Simulation summary

CaCuAl in Pnma was studied in GAM, where its DOS near EF (about ±0.4 eV) equals 0.434 states/eV per atom. Within r2SCAN, the (010) surface of Ag2SnSe3 in Fdd2 (12.8 Å film) (remark: doubtful: it includes the strain energy of another functional's geometry) is found to have a surface formation energy of 0.3 J m-2. Within PBEsol, the (001) surface of SrZrO3 in C2/c (11.1 Å film) is found to have an IP of 5.3 eV. Within HSE12s, a neutral sulfur-on-palladium antisite (SPd) in PdGeS in No. 29 (24-atom cell) is found to have a theoretical largest spacing between adjacent energy levels near the Fermi level of 0.489 eV and a theoretical HOMO-LUMO gap of 0.489 eV. Within HSE06, Cd6SSe5(10-10) in No. 157 (19.2 Å film) is found to have a mean nearest-neighbour distance of 2.596 Å, a film thickness measured between the outermost atomic centers of 17.62 Å and a shortest nearest-neighbor distance of 2.530 Å. A neutral C vacancy (site 4 of 4) in Hf4Zr3C7 in R-3m (42-atom cell) was studied in r²SCAN+SOC, where its DOS near EF (about ±0.4 eV) equals 0.138 states/eV per atom. ZrMnPt2(100) in No. 139 (12.0 Å film) was studied in r2SCAN, where its net magnetization equals 1.0 μB per atom. Within r²SCAN+rVV10, a neutral sulfur interstitial (S_i) in Ca2SnS4 in No. 40 (28-atom cell, from the pure elements) is found to have a formation energy of 0.7 eV.